Calculated properties

sodium titanium disulfide (space group P-3m1); WC (remark: doubtful: it includes the strain energy of another functional's geometry); formation energy: -1.4 eV/atom
Sr4CrFeO6 (space group C2/m); r²SCANh (remark: doubtful: the step to a band edge, which was taken from another method's bands, may not hold here); computed band gap: 1.5 eV